rev-vdW-DF2 gives ordered BaTe0.75Se0.25S (Cm) a volume of 32.4 Å³/atom.
r2SCAN predicts that Mo substituting for W in W2C (P-31m) (1 in 18) has a substitution energy of -0.24 eV.
v2-sregTM gives a film with its surfaces parallel to the (11-20) planes of CaLaPd4Ga2 (≈9 Å thick, Ca → Ba substitution at the outermost Ca sites) a work function of 3.14 eV.
r2SCAN predicts that the point defect Cr_Mn in MnBiVO5 (P1) (1 out of 4) (remark: doubtful: the cell isn't fully relaxed) has a substitution energy of 0.27 eV.
r2SCAN gives ordered CaCu4Sb0.5As1.5 (Amm2) a volume of 16.2 Å³/atom.
N12 gives Hf3Pd3Bi2Sb (P-6) a volume of 19.9 Å³/atom.
HISS gives a (010)-oriented ordered In0.25Al0.75As0.75Sb0.25 surface (Cm) (thickness t = 4.2 Å) a theoretical smallest direct gap of 2.797 eV.
r2SCAN gives a (100)-oriented BeHg3Te4 surface (I-42m) (thickness t = 12.6 Å) (remark: doubtful: the cells may differ in a second way, such as a distortion that only some of them made, so their differences needn't come from the stated change) an ionization energy of 5.25 eV.
TASK predicts that Hf2Ni2AlSb (I-42d) (remark: doubtful) has a mean electron effective mass of 0.55 m_e.
r2SCAN gives the point defect Au_Ru in LaRu2Ga2 (I4/mmm) (1 out of 10) a lattice constant a of 4.440 Å, a lattice constant c of 9.621 Å, a mean distance from the doped site to its 4 nearest neighbours of 2.577 Å and a change in volume per atom of 0.723 %.
r2SCAN predicts that the point defect V_Se^{0} (site 5 of 5) in CdZn5SSe5 (P3m1) (36 atoms per supercell) has a mean outward shift of the defect site's first shell of neighbours of -0.287 Å and a largest shift of a host atom of 0.909 Å.
rev-vdW-DF2 predicts that a sheet of WMo2O8 (P-3m1) (1 layer) has a formation energy of -2.02 eV/atom.
r²SCAN+SOC gives the point defect B_C (site 3 of 4) in Hf2TiC3 (P-3m1) (1 out of 24) a density of states within about 0.4 eV of the Fermi level of 0.147 states/eV per atom.
rVV10 predicts that an ultrathin sheet of ordered MoSe0.5Te1.5 (P2/m) (2-layer stack) has a hole mass (harmonic mean over directions) of 0.705 m_e.
mBEEF predicts that Ga3Al3N5P (Cm) has a theoretical widest gap near the Fermi level of 0.386 eV and a theoretical gap between filled and empty levels of 0.386 eV.
r2SCAN predicts that In6GaP3Sb4 (Cm) has a density of 5.319 g/cm³, a mean distance to the nearest neighbour of 2.618 Å, a lattice constant a of 19.12 Å, a lattice constant b of 4.393 Å, a lattice constant c of 10.71 Å and a β of the conventional cell of 111.7 °.
PET-MAD-S 1.6 (machine-learned potential) predicts that Li2AcBS4 (I-42m) has a volume of 19.0 Å³/atom.
MACE-MPA-0 (machine-learned potential) predicts that the point defect O_i^{0} in Cd3Se2Te (I-4m2) (30-atom cell, chemical potentials of the pure elements) has a formation energy of -0.08 eV.
HSE06 gives the point defect In_i^{0} in IrIn2 (Fm-3m) (24 atoms per supercell) a density of states within about 0.4 eV of the Fermi level of 0.332 states/eV per atom.
r2SCAN gives Ti2NbRu6Al3 (P-3m1) a density of states within about 0.4 eV of the Fermi level of 0.666 states/eV per atom.
LDA gives a film with its surfaces parallel to the (110) planes of NiAl5 (≈8 Å thick, Al → Cu substitution at the outermost Al sites) a density of states within about 0.2 eV of the Fermi level of 0.399 states/eV per atom.
PBEsol predicts that ordered Cd0.25Hg0.125Zn0.625S (P1) has a theoretical widest gap near the Fermi level of 1.247 eV and a theoretical gap between filled and empty levels of 1.247 eV.
MS-PBEl gives a (101) film of Sc3PdGa2 (about 9 Å thick ({310} on the underlying cubic axes), with Al for the outermost Ga) a work function of 3.35 eV.
r2SCAN predicts that the point defect V_Sn^{0} (13-fold site) in Nb2Ru3Sn2 (R3m) (28 atoms per supercell) has a mean outward shift of the defect site's first shell of neighbours of -0.066 Å and a largest shift of a host atom of 0.182 Å.